According to PBEsol, Ba3MnO9Ti2 (P-3m1) (remark: doubtful) has a hole mass (harmonic mean over directions) of 2.325 m_e. According to SCAN+rVV10, ordered Al0.375Ga0.625P0.5As0.5 (P-1) has a density of states within about 0.4 eV of the Fermi level of 0.323 states/eV per atom. At the HSE06 level, the K2NiF4-type dicalcium silicate(100) surface (I4/mmm) (film 5.3 angstroms in thickness) shows a surface energy of 1.32 J/m². At the HSE06 level, Ga substituting for Cd in Ag2CdSiSe3Te (Cm) (1 in 4) shows a calculated widest gap near the Fermi level of 0.469 eV and a calculated gap between filled and empty levels of 0.000 eV. At the r2SCAN level, Si substituting for Sn in AuCu4Sn (F-43m) (1 in 4) (remark: doubtful: a label or description may not fit the structure that was computed) shows a lattice constant a of 6.967 Å. At the PBEsol level, the BaIrZr(100) surface (P4/nmm) (film 11.7 angstroms in thickness) shows a surface energy of 1.11 J/m². At the PBEsol level, AsLaZr (P4/nmm) shows a density of states within about 0.2 eV of the Fermi level of 0.810 states/eV per atom. According to DD-r2SCANH, a neutral hydrogen interstitial defect in MnO6SnY2 (R3) (cell size N_atoms = 40) has a calculated widest gap near the Fermi level of 1.903 eV, a calculated gap between filled and empty levels of 1.903 eV, a net spin moment of the cell of 19 μB and a largest spin moment on one atom of 4.580 μB. According to r2SCAN, Ta2W2VC5 (I4/mmm) has a volume of 10.4 Å³ per atom. At the PET-OMAD-S (machine-learned potential) level, PtAg5 (P-62m) shows a bulk modulus of 131 GPa. According to DD-RSH-CAM, sulfur incorporated on the arsenic sublattice in ordered AlP0.5As0.5 (Pca21) (1 out of 8) has a calculated widest gap near the Fermi level of 0.522 eV, a calculated gap between filled and empty levels of 0.434 eV, a net spin moment of the cell of 1 μB and a largest spin moment on one atom of 0.099 μB. According to PBEsol, AsPd4 (P-421c) has an elastic constant C33 of 210.6 GPa, an elastic constant C44 of 35.25 GPa, a Poisson's ratio (Hill average) of 0.396, a longitudinal speed of sound in a polycrystal of 4.593 km/s, a transverse speed of sound in a polycrystal of 1.903 km/s and an elastic Debye temperature of 259.4 K.